At the r²SCAN level, Al4 As1 P3 (space group #38) shows a lattice constant a of 3.904 Å, a lattice constant b of 15.61 Å and a lattice constant c of 11.04 Å.
According to r²SCAN, Ga_Ge in chalcopyrite ZnGeAs2 (space group #122) (1 out of 10) has a lattice constant a of 5.666 Å, a lattice constant c of 11.20 Å, a mean distance from the doped site to its 4 nearest neighbours of 2.441 Å and a change in volume per atom of -0.173 %.
According to HSE06, Ag1 Al1 S2 (space group #166) has a lattice constant a of 3.540 Å and a lattice constant c of 21.85 Å.
At the r²SCAN level, CdHg2Zn3S6 (space group P3m1) shows a lattice constant a of 3.970 Å and a lattice constant c of 19.82 Å.
According to r²SCAN, N2 Zr3 (space group #167) has a lattice constant a of 5.649 Å and a lattice constant c of 15.72 Å.
At the r²SCAN level, Zn_Ag in monoclinic Ag2CO3 (1 out of 12) shows a lattice constant a of 3.183 Å, a lattice constant b of 9.748 Å, a lattice constant c of 4.860 Å, a mean distance from the doped site to its 3 nearest neighbours of 2.022 Å and a change in volume per atom of 0.034 %.
According to r²SCAN, RbNaPtF6 (space group P312) has a lattice constant a of 5.670 Å and a lattice constant c of 5.911 Å.
At the r²SCAN level, Ti_Te in beta-TeO3 (1 out of 8) shows a lattice constant a of 4.962 Å, a lattice constant c of 13.15 Å, a mean distance from the doped site to its 6 nearest neighbours of 1.930 Å and a change in volume per atom of 1.722 %.
At the r²SCAN level, Ag5 Au3 Pd1 Sn3 (space group #156) shows a lattice constant a of 3.122 Å and a lattice constant c of 27.39 Å.
At the HSE06 level, KLiCu2Cl4 (space group I222) shows a lattice constant a of 6.475 Å, a lattice constant b of 7.601 Å and a lattice constant c of 8.197 Å.
According to r²SCAN, Hg_Li in C2 Li1 Lu1 O6 (space group #148) (1 out of 4) has a lattice constant a of 4.932 Å, a lattice constant c of 16.43 Å, a mean distance from the doped site to its 6 nearest neighbours of 2.566 Å and a change in volume per atom of 11.49 %.
At the PBEsol level, F5 Mn1 Mo1 (space group #15) shows a lattice constant a of 8.763 Å, a lattice constant b of 6.555 Å and a lattice constant c of 7.615 Å.
According to r²SCAN, PtAuGa2 (space group P-3m1) has a lattice constant a of 3.912 Å and a lattice constant c of 5.397 Å.
According to r²SCAN, Sc_Co in B2 CoFe (3.7% Sc doping) has a lattice constant a of 2.849 Å, a mean distance from the doped site to its 8 nearest neighbours of 2.553 Å and a change in volume per atom of 1.121 %.
At the PBEsol level, Fe3 Hf4 Mn1 (space group #123) shows a lattice constant a of 3.100 Å, a lattice constant c of 12.42 Å, a density of 13.02 g/cm³, a mean distance to the nearest neighbour of 2.675 Å and a shortest distance between two atoms of 2.666 Å.
According to r²SCAN, Se_P (site 4 of 4) in P4 Zr7 (space group #2) (1 out of 16) has a lattice constant a of 3.630 Å, a lattice constant b of 8.142 Å, a lattice constant c of 14.83 Å, a mean distance from the doped site to its 8 nearest neighbours of 2.799 Å and a change in volume per atom of 0.352 %.
At the r²SCAN level, Se_Br (next to 2 In and 4 K) in Br5 In1 K4 (space group #87) (1 out of 20) shows a lattice constant a of 10.44 Å, a lattice constant c of 6.532 Å, a mean distance from the doped site to its 6 nearest neighbours of 3.143 Å and a change in volume per atom of -1.623 %.
At the PBEsol level, Ge substituting for Si in NpCo2Si2 (space group I4/mmm) (1 in 10) (remark: not the ground state) shows a lattice constant a of 3.815 Å, a lattice constant c of 9.751 Å, a mean distance from the doped site to its 5 nearest neighbours of 2.347 Å and a change in volume per atom of 0.797 %.
At the r²SCAN level, As1 Rh4 Sn3 (space group #6) shows a lattice constant a of 5.824 Å, a lattice constant b of 3.733 Å and a lattice constant c of 6.561 Å.
At the r²SCAN level, As_P in Mg3 O14 P2 Pb3 Te1 (space group #150) (1 out of 4) shows a lattice constant a of 8.450 Å, a lattice constant c of 5.235 Å, a mean distance from the doped site to its 4 nearest neighbours of 1.689 Å and a change in volume per atom of 0.931 %.
According to r²SCAN, Ga substituting for Zn (next to 4 S) in Zn6S5Se (space group C222) (1 in 12) has a lattice constant a of 5.475 Å, a lattice constant b of 16.38 Å, a lattice constant c of 5.477 Å, a mean distance from the doped site to its 4 nearest neighbours of 2.450 Å and a change in volume per atom of 1.964 %.
At the r²SCAN level, Cu substituting for V (6-fold site) in V3B2 (space group P4/mbm) (8.33% Cu) shows a lattice constant a of 5.694 Å, a lattice constant c of 3.020 Å, a mean distance from the doped site to its 6 nearest neighbours of 2.291 Å and a change in volume per atom of 0.172 %.
According to r²SCAN, Mg2 Se4 Te1 Zn3 (space group #160) has a lattice constant a of 4.140 Å and a lattice constant c of 51.32 Å.
According to PBEsol, Ti_V (site 2 of 3) in O3 V2 (space group #148) (25% Ti doping) has a lattice constant a of 4.848 Å, a lattice constant c of 14.63 Å, a mean distance from the doped site to its 6 nearest neighbours of 2.009 Å and a change in volume per atom of 2.468 %.
At the r²SCAN level, C1 N3 Nb2 Ti2 (space group #12) shows a lattice constant a of 10.18 Å, a lattice constant b of 3.071 Å, a lattice constant c of 5.367 Å and a β of the conventional cell of 99.91 °.
According to r²SCAN, Pb substituting for Cu in MgCu2GeTe4 (space group I-42m) (1 in 10) has a lattice constant a of 6.228 Å, a lattice constant c of 12.19 Å, a mean distance from the doped site to its 4 nearest neighbours of 3.094 Å and a change in volume per atom of 3.907 %.
According to r²SCAN, Ir2 O6 Y1 (space group #162) (remark: not the ground state) has a lattice constant a of 5.204 Å, a lattice constant c of 4.781 Å, a density of 8.431 g/cm³, a mean distance to the nearest neighbour of 2.015 Å and a shortest distance between two atoms of 1.981 Å.
At the r²SCAN level, P substituting for S in spinel CdCr2S4 (space group Fd-3m) (6.25% P) shows a lattice constant a of 10.28 Å, a mean distance from the doped site to its 4 nearest neighbours of 2.421 Å and a change in volume per atom of -0.024 %.
At the r2SCAN+rVV10 level, Sn_Ge in Ca1 Ge2 P2 (space group #166) (1 out of 14) shows a lattice constant a of 3.828 Å, a lattice constant c of 24.49 Å, a mean distance from the doped site to its 3 nearest neighbours of 2.649 Å and a change in volume per atom of 1.518 %.
According to r²SCAN, Sn substituting for As (site 1 of 2) in Ga5N2As2Sb (space group R3m) (1 in 8) has a lattice constant a of 3.741 Å, a lattice constant c of 47.64 Å, a mean distance from the doped site to its 4 nearest neighbours of 2.553 Å and a change in volume per atom of 1.346 %.
At the PBEsol level, a (10-10) thin film of Ga2 In1 Ni2 (slab thickness of about 11 Å, surface indexed in the ordered cell) shows a lattice constant a of 4.231 Å, a lattice constant b of 4.827 Å, a mean distance to the nearest neighbour of 2.389 Å and a height between the outermost atoms of 9.616 Å.
At the HSE06 level, BaAgBiS3 (space group P21/m) shows a lattice constant a of 8.569 Å, a lattice constant b of 4.164 Å, a lattice constant c of 9.173 Å, a density of 5.778 g/cm³, a mean distance to the nearest neighbour of 2.744 Å and a β of the conventional cell of 104.8 °.